Simulation summary

cubic aluminum arsenide, V$_\text{As}$–H$_\text{i}$ pair, defect charge of 0 by r2SCAN (remark: such values missed their lab check; one k-point can split like atoms by about 0.3 eV) => initial-state chemical shift of the As 3d binding energy with respect to the defect-free host, averaged over 4 atoms located 3.6 Å from the center of the defect 0.05 eV, initial-state As 3d core-level binding energy shift relative to the pristine crystal, averaged over 2 atoms at 3.8 Å from the defect center (lower value of 2 inequivalent site types at that distance) 0.08 eV, initial-state As 3d core-level binding energy shift relative to the pristine crystal for an atom 3.8 Å from the defect center (higher value of 2 inequivalent site types at that distance) 0.19 eV, initial-state shift in As 3d core-electron binding energy (ΔCEBE) from its perfect-crystal value, for a single atom 3.9 Å from the defect center 0.19 eV, initial-state chemical shift of the As 3d binding energy with respect to the defect-free host, averaged over 3 atoms located 4.5 Å from the center of the defect -0.11 eV
OH-terminated α-cristobalite SiO$_{2}$(101) with 4.9 single Si-OH groups per nm², band of the Si-O stretch of OH bonded to Si (the higher in wavenumber of 2 such; one mode per cell) at the reacting site before the step O-Hf(C5H5)(NMe2)2* → O-HfH(C5H5)(NMe2)* + MeN=CH2 (earlier: HfCp(NMe2)3 binds at O-H and loses NMe2 as HNMe2), slab model with a cell area of 1.6 nm² by PBEsol (remark: not checked against measurements) => infrared intensity I$_{⊥}$ (per cell, field perpendicular to the surface plane) 22 km/mol